DFT results

LBO (lithium triborate) by r2SCAN → root-mean-square displacement of Li along one axis at 298 K 0.124 Å, root-mean-square displacement of B along one axis at 298 K 0.078 Å, root-mean-square displacement of O along one axis at 298 K 0.087 Å
tetragonal Ra2H2Te (I4/mmm) by r2SCAN+rVV10 → root-mean-square displacement of Ra along one axis at 298 K 0.114 Å, root-mean-square displacement of H along one axis at 298 K 0.175 Å, root-mean-square displacement of Te along one axis at 298 K 0.119 Å
tetragonal platinum silver silicide Pt5AgSi (P4/mmm) by r2SCAN → root-mean-square displacement of Pt along one axis at 298 K 0.077 Å, root-mean-square displacement of Ag along one axis at 298 K 0.077 Å, root-mean-square displacement of Si along one axis at 298 K 0.077 Å
monoclinic Li3Ni2SbO6 (C2/m) by r2SCAN+U → root-mean-square displacement of Li along one axis at 298 K 0.134 Å, root-mean-square displacement of Ni along one axis at 298 K 0.065 Å, root-mean-square displacement of Sb along one axis at 298 K 0.056 Å, root-mean-square displacement of O along one axis at 298 K 0.073 Å